Simulation summary

[r²SCAN] (010)-oriented Cr1 S4 Y2 surface (Pca2_1), terminated by S (out of YCrS3), with YCrS2 (out of YCrS3) and Y beneath: local magnetic moment of the topmost Cr atoms = 3.32 Bohr magnetons
[r²SCAN] (10-10)-oriented Fe1 In1 La3 S7 surface (P6_3), S-terminated, with S and La beneath: local magnetic moment of the topmost Fe atoms = 3.37 Bohr magnetons
[r²SCAN] (0001)-oriented Ca1 Cr1 O6 Te1 surface (P-31c), terminated by a half-occupied layer of Ca, with 3 O beneath: local magnetic moment of the topmost Cr atoms = 1.61 Bohr magnetons
[r²SCAN] Sc2Fe3Si (P63/mmc), (10-12) surface, ending in Sc over 2 Fe, Sc and Fe: local magnetic moment of the topmost Fe atoms = 2.71 Bohr magnetons
[r²SCAN] (1-21)-oriented Cu2 Mg7 O9 surface (P-1), terminated by 2 O, with Cu2Mg7O5 beneath: local magnetic moment of the topmost Cu atoms = 0.61 Bohr magnetons
[r2SCAN+U] (010)-oriented ferrous metasilicate surface (C2/c), FeO2-terminated, with Fe beneath: local magnetic moment of the topmost Fe atoms = 3.19 Bohr magnetons